BeGeTe₆W₂ (Cmmm) by r2SCAN+rVV10 -> net magnetization 0.00 μB per atom
InN₅TiZr₂ (Pnma) by r2SCAN -> heat of formation -1.37 eV/atom